We ran r2SCAN+rVV10 on Bi14Fe12MoO42 (C2) and found that its E_form is -1.51 eV/atom.
We ran r²SCAN on Sc2In2N3 (P-4m2) and found that its E_form is -1.20 eV/atom.
We ran r²SCAN on CrRh4 (R-3m) and found that its E_form is -0.04 eV/atom.
When Au2TaF3 (C2/c) is calculated with r²SCAN, the E_form is -2.03 eV/atom.
When LaHf3As4 (P6_3/mmc) is calculated with r2SCAN+rVV10, the E_form is -1.31 eV/atom.
We ran r²SCAN on Sr3Nb2CS4 (P2/c) and found that its E_form is -1.78 eV/atom.
When AlIrO3 (P2_1/c) is calculated with r²SCAN, the E_form is -1.98 eV/atom.
When V2Pd5Cu (P4/mmm) is calculated with r²SCAN, the E_form is -0.25 eV/atom.
When InSnSb (I-4m2) is calculated with r2SCAN+rVV10, the E_form is -0.01 eV/atom.
We ran r2SCAN+rVV10 on Li2BaTe2 (P-3m1) and found that its E_form is -1.54 eV/atom.
We ran r2SCAN+rVV10 on Co3MnSe4 (P-3m1) and found that its E_form is -0.38 eV/atom.
When NbWS5 (P-1) is calculated with r2SCAN+rVV10, the E_form is -0.91 eV/atom.